Q: What does r²SCAN hyperfine tensors in a cluster-correlation expansion give for the negatively charged NV center in diamond with back-site silicon, a strain of (+0.5%, +0.5%, 0%) and isotopic abundances of 0.555% ¹³C and 10% ²⁹Si?
A: The free-induction decay time T_2* is 3.07 µs and the spin-echo decoherence time T2 is 1.78 ms.

Task: estimate the PBE result for BaRu2Si2(001) surface (I4/mmm).
Answer: surface formation energy 0.79 J/m^2

Task: estimate the DFT code (r²SCAN) result for an AlN–GaN alloy (9% GaN) with magnesium and silicon doping levels of 10^15.2 and 10^16 cm⁻³, respectively, grown at 1125 °C (anion share 1, hydrogen pressure 10^0 bar) and post-annealed at 1125 °C (remark: hydrogen from H2 or its compound with the anion, whichever gives it the lower chemical potential).
Answer: Fermi level at room temperature 4.34 eV and acceptor level measured from the valence-band edge 0.300 eV

Task: estimate the DFT code (PBEsol) result for MoS2: monolayer MoS2 with 1 Cl and 1 H added, and 1 S removed, structure df49df.
Answer: E − E_start -1.22 eV

Q: What does r²SCAN give for BaCu4As2(0001) surface (R-3m)?
A: The workfunction is 4.02 eV.

Q: What does PBE give for CsPt2Ge2(001) surface (I4/mmm)?
A: The workfunction is 1.68 eV.

Task: estimate the r²SCAN+U+rVV10 result for Ca2FeO3I (P4/nmm).
Answer: density ρ 4.38 g/cm³ and decomposition energy ΔE_d (compound minus competing phases) 11 meV atom⁻¹

Q: What does HSE06 give for Co(CN)3 (Fm-3m)?
A: The calculated minimum direct band gap is 5.28 eV.

Task: estimate the PBEsol result for Ac3Au2Si2 (Immm) (compare: mixture).
Answer: V_PBEsol 26.96 Å³/atom and energy of formation ΔE_f (GGA-PBEsol) -0.727 eV/atom

Q: What does VASP (PBEsol with hybrid band edges) give for 10^17.5 cm⁻³ Li-doped SnSe from growth at 350 °C and anion share 1 (remark: in holes, at the solubility limit)?
A: The doping limit in cm⁻³ (log10) is 19.24.

Q: What does r²SCAN+rVV10 give for CsNa (Fd-3m)?
A: The density ρ is 2.01 g/cm³, the E_coh is 0.94 eV/atom and the D(E_F) is 0.836 per eV per atom.

Task: estimate the r²SCAN+rVV10 result for ThCr2Si2-type BaPd2As2 (I4/mmm).
Answer: total magnetic moment per atom 0.00 Bohr magnetons per atom

Q: What does r²SCAN+rVV10 give for LaZrGe (I4/mmm)?
A: The density ρ is 6.51 g/cm³, the decomposition energy ΔE_d (compound minus competing phases) is 34 meV atom⁻¹, the E_coh is 5.51 eV/atom and the D(E_F) is 0.61 per eV per atom.

Task: estimate the r²SCAN+rVV10 result for Na2ThTe3 (C2/m).
Answer: total magnetic moment per atom 0.00 Bohr magnetons per atom

Task: estimate the PBEsol result for Na6CdS4 (P63mc).
Answer: formation energy per atom -1.01 eV/atom

Q: What does PBE give for anti-NiAs-type NbN(10-12) surface?
A: The surface formation energy is 2.50 J/m^2.

Q: What does HSE06 give for CdSb2O4 (P21/m)?
A: The calculated minimum direct band gap is 3.50 eV.

Q: What does VASP (HSE06 single points, Freysoldt) give for threefold vacancy beside Sr in HfO2 at Δμ(O) = −4.5 eV (remark: Fermi level 2 eV below the conduction edge)?
A: The ΔE_f is 2.74 eV.

Task: estimate the PBE result for CsW2P2 (I4/mmm).
Answer: density ρ 7.96 g/cm³, decomposition energy ΔE_d (compound minus competing phases) 114 meV atom⁻¹, E_coh 5.15 eV/atom and D(E_F) 0.14 per eV per atom

Task: estimate the VASP (PBEsol with hybrid band edges) result for MoTe2, doped with 10^18.5 cm⁻³ Nb, grown at 475 °C with anion share 0.6 (remark: an upper limit).
Answer: log₁₀ of the concentration of compensating charges in cm⁻³ 12

Task: estimate the r²SCAN result for PuHfNi2 (Amm2).
Answer: density ρ 12.83 g/cm³, decomposition energy ΔE_d (compound minus competing phases) 87 meV atom⁻¹, E_coh 5.02 eV/atom and D(E_F) 0.73 per eV per atom

Task: estimate the r²SCAN+rVV10 result for Zn3S2F2 (C2).
Answer: volume 16.3 Å³/atom

Task: estimate the the study of a defect (r²SCAN, against HSE06's band edges) result for a N dopant on an O site in HgPtV2O8 (C2/m).
Answer: ΔH_f of the defect at E_F = E_VBM + E_g/2 in its most favorable growth limit 4.22 eV, acceptor-related photoluminescence band maximum ħω_max 1.27 eV and classical capture barrier height in the configuration coordinate diagram 0.79 eV

Q: What does r²SCAN give for LaCo2B2 (I4/mmm)?
A: The formation energy per atom is -0.44 eV/atom.